| compound | symmetry | method | strongest IR peak position [cm⁻¹] | infrared intensity I_IR of the strongest IR-active phonon [km/mol] | sum of IR intensities [km/mol] | frequency of the highest polar LO mode [cm⁻¹] |
|---|---|---|---|---|---|---|
| Ti(N3)Cl3 | P-1 | r²SCAN+rVV10 and r²SCAN | 2210 | 1104 | 3457 | 2232 |
| niobium(IV) fluoride | I4/mmm, no. 139 | r²SCAN+rVV10 and HSE06 | 489 | 1306 | 2324 | 767 |
| Sr2CaAl2As4 | C2/m | r²SCAN+rVV10 and r²SCAN | 266 | 566 | 3182 | 395 |
| Cd3Se2S | Cc, no. 9 | r²SCAN+rVV10 and r²SCAN | 170 | 237 | 1245 | 287 |
| BiTlP2S6 | P2_1, no. 4 | DFT (r2SCAN) | 644 | 548 | 3708 | 658 |
| Sr2Pt3O8 | R-3m | DFT (r2SCAN) | 511 | 4150 | 6770 | 658 |
| WAg3O3F3 | R3, no. 146 | DFT (r2SCAN) | 766 | 2471 | 4630 | 894 |
| Al2SiO4F2 | Pnma | DFT (r2SCAN) | 865 | 798 | 6080 | 1052 |
| K2Al2Sb2O7 | P-3m1 | DFT (r2SCAN) | 741 | 4119 | 6973 | 1021 |
| W2OF8 | P1, no. 1 | r²SCAN+U+rVV10 and HSE06 | 390 | 472 | 3620 | 925 |
| β-trisilicon tetranitride | - | DFT (r2SCAN) | 894 | 4867 | 9218 | 1144 |
| AuAsO4 | C2/c, no. 15 | DFT (r2SCAN) | 757 | 1046 | 3642 | 877 |
| BiMgBaF | P4/nmm, no. 129 | r²SCAN+rVV10 and r²SCAN | 218 | 439 | 1206 | 300 |
| BeNa2GeO4 | P2_1/c, no. 14 | DFT (r2SCAN) | 765 | 564 | 4221 | 988 |
| Sn3TeS8 | R-3m, no. 166 | r²SCAN+rVV10 and r²SCAN | 134 | 3068 | 6554 | 351 |
| Y3ONS2 | C2/m, no. 12 | DFT (r2SCAN) | 383 | 1357 | 6315 | 691 |